* Zr3RhIr2Al3 in P-62m: r²SCAN magnetic moment 0.00 μB per atom
* AuInSe2 in Pccm, start: r²SCAN: GW (G0W0 from r2SCAN) computed band gap 2.14 eV
* Bi2SeS in P3m1: r2SCAN+rVV10 formation energy -0.35 eV per atom
* KCo2Se2 in I4/mmm: r2SCAN+rVV10 density 5.14 g/cm³, energy above competing phases 18 meV/atom, cohesive energy 3.86 eV/atom, states at Fermi level 0.43 per eV per atom